formula & space group & functional & remark & highest zone-center phonon [cm-1] \\
\hline
titanium nickel nitride (Ti₆Ni₂N) & C2/m, no. 12 & DFT (PBEsol) & without LO-TO splitting & 622 \\